{"compound": "baddeleyite-type HfO2", "system": "Al–H complex (Al_Hf–H_i), in its lowest form at each charge", "method": "r2SCAN", "remark": "not checked against measurements", "lowest eigenvalue of the elastic dipole tensor in charge state 0 (positive for lattice expansion) [eV]": -10.9, "P_2 (q = 0), elastic dipole tensor eigenvalue with P_1 ≤ P_2 ≤ P_3 (positive for expansion) [eV]": -3.3, "P_1 in the 0 charge state (elastic dipole principal values ordered P_1 ≥ P_2 ≥ P_3, positive for dilatation of the crystal) [eV]": 2.4}
{"compound": "wurtzite GaN", "space_group": "P63mc", "system": "Ni on Ga's site, charge -1, spin 1, about C1 symmetry, nucleus: N with 3 Ga at 1.91 Å and 1 Ni at 2.02 Å, 2.02 Å from the atom with the most spin", "method": "HSE06", "¹⁴N principal hyperfine coupling constant (smallest in magnitude) [MHz]": 7.41, "¹⁴N principal hyperfine coupling constant (middle by magnitude) [MHz]": 7.80, "largest-magnitude principal value of the ¹⁴N hyperfine tensor [MHz]": 12.9, "part of the ¹⁴N hyperfine constant a_iso due to core-electron spin polarization [MHz]": -1.35}
{"compound": "reaction Mn2(CO)10(g) → 2 Mn(CO)5(g)", "method": "ωB97M-V//ωB97X-D3(BJ)", "remark": "not checked against measurements", "energy required to break the bond at T = 0 K [eV]": 1.62}
{"compound": "gas-phase dissociative ionization e⁻ + Al(SiMe3)Cl → AlCl + SiMe3⁺ + 2 e⁻", "method": "CCSD(T)//ωB97X-D3(BJ)", "remark": "not checked against measurements", "thermodynamic threshold energy at 0 K [eV]": 7.31}